Calculated properties

Within r2SCAN meta-GGA, Si/Ce co-doped tetragonal Hf0.5Zr0.5O2 (P42/nmc) with 3.12% Si and 3.12% Ce on the cation sites (fully relaxed, single Hf15Zr15SiCeO64 SQS) (remark: the same calculation in r2SCAN+rVV10 missed its lab check; the tetragonal cell is distorted, and is tetragonal only on average) is found to have an energy above the polar orthorhombic phase (Pca2_1) of -4.7 meV per formula unit.
the aqueous-phase reaction of F⁻ with SiF3-SiH2SiH3 (Si cluster model) that breaks the Si-Si bond (3 extra explicit H2O, [etchant] = 1 M, associative pathway) was studied in ωB97M-V/C-PCM//B3LYP-D4 (remark: this method missed its lab check), where its activation free energy at 25 °C (largest rise from the reactants or any earlier minimum) equals 63.7 kJ/mol and its log10(k_Eyring/s⁻¹) per bond at 25 °C with 1 mol/L etchant equals 1.6.
Within HSE06 on r2SCAN+rVV10 geometries, cation-codoped polar orthorhombic Hf0.5Zr0.5O2 containing Sr (3.12% of cation sites) and W (3.12% of cation sites) (zero stress, single Hf15Zr15SrWO64 SQS, homogeneous polarization switching via Pbcm, O ions crossing the cation planes) is found to have a computed bandgap (at the transition state) of 3.83 eV.
Within RPBE//r2SCAN+rVV10, the reaction O-H* + O-Ti(NEt2)3* → (O)2Ti(NEt2)2* + HNEt2 (later ligand exchange; following O-H* + Ti(NEt2)4 → O-Ti(NEt2)3* + HNEt2; the grafted Ti is bonded to one O of the surface) on hydroxylated anatase TiO2(001) with 4.7 terminal OH/nm² (1.28 nm² simulation cell) (remark: not checked against measurements; may be largely strain) is found to have a reaction energy to the separated products of -0.90 eV, a ΔEr to the adsorbed product state, prior to desorption of 0.21 eV and an E_des (product) of -1.11 eV.